Crystal, Case, Theory, Remark, Result
Si(111) terminated with one H per outermost Si atom, "etch step Cl(g) → Cl (on the site's own Si), with the surface's Si-Si (the named bond) parted (the first reaction of Cl• near the Si-Si back bond of (*Si)2SiCl2; once the site has reacted with 1 HCl), 1.15 nm² cell", r2SCAN+rVV10, a structure isn't fully relaxed; its electronic state is in doubt; the etchant has already bound at the start; the saddle may be that of another motion, "zero-point energy (ZPE) contribution to the barrier height, relative to the path's starting point -0.02 eV"
β-Si3N4(0001) substrate with reactive-site densities of 6.0 NH2/nm² and 6.0 NH/nm², "reaction N-MoF5* + NH3 + NH3 → N-MoF4(NH2)* + NH3·HF (co-reactant's ligand exchange; following N-H* + MoF6 → N-MoF5* + HF; the grafted Mo is bonded to one N of the surface; one surface proton has also moved), 1.50 nm² cell", r2SCAN+rVV10, the relay never takes the proton, "ZPE correction to the activation barrier, relative to the adsorbed state 0.02 eV; zero-point correction to ETS, with the separated reactants as the zero of energy 0.17 eV"
"alpha-cristobalite SiO2 (101) surface, single silanol coverage 4.9 /nm²", "reaction O-SiMe3* + AlMe3 → O-AlMe2* + SiMe4 (inhibitor's displacement; following O-H* + SiMe3(NMe2) → O-SiMe3* + HNMe2; the grafted Si is bonded to one O of the surface), 1.63 nm² cell", r2SCAN+rVV10, -, "ZPE correction to the activation barrier, relative to the adsorbed state 0.00 eV; zero-point correction to ETS, with the separated reactants as the zero of energy 0.02 eV; ΔE_ZPE of adsorption, prior to reaction 0.01 eV; difference in zero-point energy between the separated products and the separated reactants (products minus reactants) 0.04 eV"
"clean silicon-terminated germanium (001) surface, 2×1", "reaction SiH4(g) → SiH3* + H* (dissociative adsorption) at the two atoms of one dimer (bare Si and bare Si), 2.56 nm² cell", r2SCAN+rVV10, -, "ZPE correction to the activation barrier, relative to the adsorbed state -0.02 eV; zero-point correction to ETS, with the separated reactants as the zero of energy 0.02 eV; ΔE_ZPE of adsorption, prior to reaction 0.04 eV; zero-point vibrational energy (ZPVE) correction to the reaction energy of the product relative to the separated reactants 0.05 eV"
"Ge(110), with one H on each top Ge atom", "etch step (*Ge)(*GeH)2GeF + HF(g) + HF(g) → (*Ge)(*GeH)GeF2 + *GeH2 + HF(g) (HF breaking the Ge-Ge chain bond, with a second HF as the proton's relay), 1.36 nm² cell", r2SCAN+rVV10, -, zero-point energy correction to the barrier relative to the adsorbed reactant -0.18 eV; ZPE correction to ETS (referenced to the separated reactants) -0.02 eV; zero-point energy correction to the co-adsorption energy of the two reactant molecules 0.16 eV; zero-point correction ΔE_ZPE to the energy of reaction from isolated reactants to isolated products 0.01 eV